When silver diffusion via vacancies in TiSi$_2$ (titanium disilicide) (space group Cmcm) (Si-site substitution plus Si vacancy, a < c < b cell convention) is calculated with DFT-r2SCAN, the Bader atomic charge of silver in the transition-state configuration is -0.52 e, the local magnetic moment on Ag in the transition state is 0 μB, the defect relaxation volume in the saddle-point configuration is 0.8 Å^3, the shortest Ag–Si separation in the transition-state geometry is 2.51 Å and the shortest Ag–Ti separation in the transition-state geometry is 2.75 Å. When Ag on Si's site in NbSi2 (space group P6222) is calculated with DFT-r2SCAN, the partial charge on silver from Bader analysis is -0.50 e, the Ag magnetic moment is 0 μB, the Ω$_{rel}$ is 7.0 Å^3, the shortest Ag-Si interatomic distance is 2.59 Å and the shortest Ag-Nb interatomic distance is 2.72 Å. When Ag on Zn's site next to a vacancy of Zn in zinc-blende ZnS (space group F-43m) (charge -1, atom: Ag with 4 S at 2.46 to 3.08 Å, part of the defect) is calculated with DFT-r2SCAN, the net Bader charge on Ag in the ground state is 0.39 e. We ran DFT-r2SCAN on the point defect Ag$_{\mathrm{B}}$ in ZrB$_2$ (zirconium diboride) (space group P6/mmm) and found that its partial charge on silver from Bader analysis is -1.08 e, its Ag magnetic moment is 0 μB, its Ω$_{rel}$ is 16.5 Å^3, its shortest Ag-B interatomic distance is 2.07 Å and its shortest Ag-Zr interatomic distance is 2.65 Å. When an extra Ag atom in borosilicate glass with four B to 15 Si (q = +1, cell-to-cell mean) is calculated with DFT-r2SCAN (remark: the glass is a bond-switching model), the Ag Bader charge, initial configuration of migration is 0.78 e, the total magnetic moment in the initial state of migration is 0.0 μB, the d$_{min}$(Ag–X), X = any atom, migration initial state is 2.45 Å and the elastic strain energy of the glass network at the start of migration is 0.38 eV. We ran DFT-r2SCAN on interstitial Ag in amorphous Si$_4$O$_5$N$_2$ (q = 0, cell-to-cell mean) (remark: a learned potential made the glass; charge or spin leaves the guest in some cells) and found that its Bader charge on the silver (Ag) atom at the migration transition state is 0.43 e, its net spin moment at the migration saddle point is 1 μB, its nearest-neighbour distance of Ag at the migration saddle point is 2.25 Å and its host strain energy at the saddle point of the hop is 1.58 eV. We ran DFT-r2SCAN on one extra Ag atom in organosilicate glass (SiCOH) with a 1:1 methyl:Si ratio (charge +1 e, most stable site in each amorphous cell, cell-averaged) (remark: the glass is a bond-switching model) and found that its Bader partial charge of silver is 0.71 e and its total magnetic moment is 0.0 μB.